Simulation summary

TiSiC2 [R3m], R3m order with 38% unlike pairs by DFT-r2SCAN (remark: doubtful) → harmonic mean of the directional hole effective masses 0.761 m0
C38H52N2Se2 [P-1] by rVV10 → harmonic mean of the directional hole effective masses 1.620 m0
ordered Sc0.5Ga0.5N [P3m1], under 3 GPa by DFT-PBEsol → harmonic mean of the directional hole effective masses 2.274 m0
ordered W0.5Mo0.5O3, ultrathin sheet, biaxial strain ε∥ = -0.8% by DFT (LDA) → harmonic mean of the directional hole effective masses 1.188 m0
ZnLiBN2 [I-4m2] by DFT (LDA) → harmonic mean of the directional hole effective masses 0.853 m0, shear modulus (VRH average) 23.65 GPa, VRH Young's modulus 66.11 GPa, elastic constant C11 138.6 GPa, elastic constant C12 63.31 GPa
CH3Cl3Sn [Pnma], under 4 GPa by DFT (LDA) → harmonic mean of the directional hole effective masses 1.411 m0
C10H24Cu2N4O8 [P-1], under 2 GPa by rVV10 (remark: not the ground state; doubtful: two programs disagree under rVV10) → harmonic mean of the directional hole effective masses 3.320 m0, maximum atom-resolved spin moment 0.000 μ_B
C6H6INO [P21] by r2SCAN+D3(BJ) → harmonic mean of the directional hole effective masses 1.744 m0, shear modulus (VRH average) 5.74 GPa, VRH Young's modulus 14.90 GPa, Poisson's ratio (Voigt–Reuss–Hill average) 0.298
aluminum arsenide by AM05 → harmonic mean of the directional hole effective masses 0.237 m0
BiAlO3 [R3c], on the lattice of BiFeO3 by DFT-PBEsol (remark: doubtful) → harmonic mean of the directional hole effective masses 2.416 m0
ordered Ba0.5Sr0.5AgTeF [P4mm] by mTASK → harmonic mean of the directional hole effective masses 0.643 m0
alpha-krypton difluoride [I4/mmm] by rVV10 (remark: doubtful) → harmonic mean of the directional hole effective masses 3.084 m0
Mo3WO12 [Cm], +3% biaxial strain in the (001) plane by r2SCAN+rVV10 (remark: doubtful) → harmonic mean of the directional hole effective masses 2.048 m0
SnK2BrI3 [I4mm] by DFT-r2SCAN → harmonic mean of the directional hole effective masses 0.136 m0
C10H2I2O2S2 [P21/c], at 1.5 GPa by r2SCAN+D4 → harmonic mean of the directional hole effective masses 1.275 m0
Zn2TlI5 [C2], in the unit cell of CsZn2I5 by DFT-PBEsol → harmonic mean of the directional hole effective masses 1.899 m0
AlGa6P6As [R3m] by DFT-r2SCAN → harmonic mean of the directional hole effective masses 0.272 m0
C6H6BIO2 [P-1] by r2SCAN+D3(BJ) → harmonic mean of the directional hole effective masses 3.637 m0
GaLiK2F6 [Fm-3m], under 2.5 GPa by vdW-DF3-opt2 (remark: doubtful) → harmonic mean of the directional hole effective masses 2.488 m0
C4H3N3 [Pc], +4.5% strain along [001], no Poisson relaxation by DFT (LDA) → harmonic mean of the directional hole effective masses 4.689 m0, strain energy 4.509 meV/atom, axial stress under uniaxial loading (tensile positive) 2.896 GPa
normal spinel Mg2SnO4 [Fd-3m] by mTASK → harmonic mean of the directional hole effective masses 0.947 m0
MgGaInO4 [R3m] by MS2 (remark: doubtful) → harmonic mean of the directional hole effective masses 2.816 m0
AgCuN2C2O2 [P-1], P-1 configuration, 100% heteroatomic pairs by rev-vdW-DF2 → harmonic mean of the directional hole effective masses 1.597 m0, configurational energy (C2/m ordering taken as zero) -9.567 meV/atom
C2H10BN [P21/c], at 1.5 GPa by r2SCAN+D3(BJ) (remark: doubtful) → harmonic mean of the directional hole effective masses 2.828 m0